CuGeAs2 (I-42d)
functional: r²SCAN
shear modulus G: 18 GPa
Young's modulus: 50 GPa

ZrTaN (P4/nmm, tetragonal)
functional: r²SCAN
shear modulus G: 111 GPa
Young's modulus: 285 GPa

Tl2TeO3 (P2_1/c, monoclinic)
functional: r²SCAN+rVV10
shear modulus G: 13 GPa
Young's modulus: 34 GPa

Y7Al24TiO48 (C2, monoclinic)
functional: r²SCAN
shear modulus G: 88 GPa
Young's modulus: 225 GPa

Zr5TiN6 (C2/m, monoclinic)
functional: GGA-PBEsol
shear modulus G: 162 GPa
Young's modulus: 405 GPa

Zr4PtGa (P4/mcc, tetragonal)
functional: r²SCAN
shear modulus G: 30 GPa
Young's modulus: 85 GPa

V8GaC4 (C2/m, monoclinic)
functional: LDA
shear modulus G: 92 GPa
Young's modulus: 243 GPa

Sn(SCN)F (Pnma)
functional: r²SCAN+rVV10
shear modulus G: 8 GPa
Young's modulus: 22 GPa

CaSO4 (Cmcm)
functional: r²SCAN
shear modulus G: 27 GPa
Young's modulus: 67 GPa
experiment: shear modulus 29.1 GPa (anhydrite, isotropic polycrystalline average), Young's modulus 87 GPa (anhydrite)

CaB4S7 (Pmn2_1, orthorhombic)
functional: r²SCAN
shear modulus G: 48 GPa
Young's modulus: 114 GPa

Hf2CuN (Cmcm)
functional: r²SCAN
shear modulus G: 86 GPa
Young's modulus: 223 GPa

In2GaAs3 (I-4m2, tetragonal)
functional: r²SCAN+rVV10
shear modulus G: 33 GPa
Young's modulus: 85 GPa